First-principles data

| Compound | Symmetry | Method | Formation energy [eV/atom] | observed |
|---|---|---|---|---|
| CaThGe3 | Pmmn | r²SCAN | -0.7 | - |
| LiOH | P4/nmm | r2SCAN+rVV10 | -1.7 | formation enthalpy -487.5 kJ/mol (298 K, reaction-solution calorimetry) |
| monoclinic PbGeO₃ | P2₁/c | r2SCAN+rVV10 | -1.6 | - |
| hexagonal K₃YSi₂O₇ | P6₃/mmc | r²SCAN | -2.9 | - |
| cubic La₂PtAu | Fm3̄m | r2SCAN+rVV10 | -1.0 | - |
| Ti3As4Se2S4 | P-3m1 | r²SCAN | -1.0 | - |
| Rb2SrCl4 | I-42d | r²SCAN | -2.5 | - |
| hexagonal As₂O₃ | P6/mmm | vdW-DF3-opt2 | -1.1 | As2O3 (phase not stated): formation enthalpy -155 kcal/mol (298 K) |